| formula | case | method | remark | result |
|---|---|---|---|---|
| H_i near the a-Al<sub>2</sub>O<sub>3</sub>/a-InGa<sub>3</sub>Zn<sub>2</sub>O<sub>8</sub> interface | distance to interface 2 = 5.7 Å, in a-Al<sub>2</sub>O<sub>3</sub>, CN(O) = 1 at q = +1, CN(Al) = 2 at q = -1 | HISS | one site in one model; one charge is only metastable; its depth differs with its charge; the same calculation in HSE06 missed its lab check | E<sub>t</sub> − E<sub>v</sub> (+1/-1), a-InGa<sub>3</sub>Zn<sub>2</sub>O<sub>8</sub> 4.55 eV |
| O-deficient site (V_O) with added N close to the a-HfO<sub>2</sub>/a-InGa<sub>3</sub>Zn<sub>2</sub>O<sub>8</sub> interface | 0.2 Å into the a-HfO<sub>2</sub> from interface 1 | HISS | one site in one model; the passivant doesn't stay bonded at the defect; includes a wider rearrangement of the stack; the same calculation in HSE06 missed its lab check | E<sub>t</sub> − E<sub>v</sub> (+4/+3), a-InGa<sub>3</sub>Zn<sub>2</sub>O<sub>8</sub> 2.40 eV |